compound; symmetry; system; functional; result
AuSb; P2₁/m; -; r²SCAN; D(E) averaged from about 0.4 eV below to about 0.4 eV above E_F 0.391 states/eV per atom
AlGaTi; I4₁/amd; Mn on the Ti site, site fraction 1/8; LDA; "D(E) averaged from about 0.4 eV below to about 0.4 eV above E_F 0.478 states/eV per atom; spin polarisation in the vicinity of the Fermi level 1.01 %; total spin magnetic moment of the cell 2.924 μB; maximum local spin moment 2.746 μB"
SnPt₅; Cmmm; neutral Sn vacancy, 36-atom supercell; r²SCAN+SOC; D(E) averaged from about 0.4 eV below to about 0.4 eV above E_F 0.789 states/eV per atom
D019 SnTi₃; -; Pb on the Sn site, site fraction 1/6; GGA-PBEsol; D(E) averaged from about 0.4 eV below to about 0.4 eV above E_F 1.214 states/eV per atom
Al₁₁Sr₃; C2/m; -; r²SCAN; D(E) averaged from about 0.4 eV below to about 0.4 eV above E_F 0.355 states/eV per atom
AlCu₄Sc; F-43m; Sn on the Al site, site fraction 1/4; r²SCAN+D3(BJ)-ATM; D(E) averaged from about 0.4 eV below to about 0.4 eV above E_F 0.253 states/eV per atom
CdSiAs2; P-4m2; neutral Cd-on-As antisite, 32-atom cell; vdW-DF3-opt1; D(E) averaged from about 0.4 eV below to about 0.4 eV above E_F 0.230 states/eV per atom
Mg3RhPt2; P-3m1; neutral Pt vacancy (site 2 of 3), 48-atom cell; GGA-PBEsol; D(E) averaged from about 0.4 eV below to about 0.4 eV above E_F 0.276 states/eV per atom
Nb5S2; I4/mmm; -; r²SCAN; D(E) averaged from about 0.4 eV below to about 0.4 eV above E_F 0.654 states/eV per atom
alpha-Cr₂Ti; -; Cd on the Cr site, site fraction 1/16; r²SCAN; D(E) averaged from about 0.4 eV below to about 0.4 eV above E_F 0.800 states/eV per atom
GaTi₆C; R-3; N on the C site, site fraction 1/4; GGA-PBEsol; D(E) averaged from about 0.4 eV below to about 0.4 eV above E_F 1.047 states/eV per atom
Pt2B; P63/mmc; Li substituting for Pt, 6.25% Li; TM; D(E) averaged from about 0.4 eV below to about 0.4 eV above E_F 0.445 states/eV per atom
Ni₂PdPt; R-3m; Co on the Ni site (next to 9 Ni and 3 Pd), x_Co = 25%; GGA-PBEsol; "D(E) averaged from about 0.4 eV below to about 0.4 eV above E_F 1.403 states/eV per atom; spin polarisation in the vicinity of the Fermi level -44.28 %; total spin magnetic moment of the cell 4.361 μB; maximum local spin moment 1.891 μB"
Nb₃Te₂Se₄; P1; -; HSE06+D3(BJ); "D(E) averaged from about 0.4 eV below to about 0.4 eV above E_F 0.606 states/eV per atom; E_mix (ref. NbSe₂ and NbTe₂, both R3m) 11.90 meV/atom"
Al₁₁MgN₈As₄; P3m1; middle pair; GGA-PBEsol; "D(E) averaged from about 0.4 eV below to about 0.4 eV above E_F 0.134 states/eV per atom; energy of the pair relative to the two isolated defects 0.451 eV"
Al₄Ni₂PtRu; P4/mmm; neutral Pt-on-Al antisite, 32-atom supercell; GGA-PBEsol; D(E) averaged from about 0.4 eV below to about 0.4 eV above E_F 0.385 states/eV per atom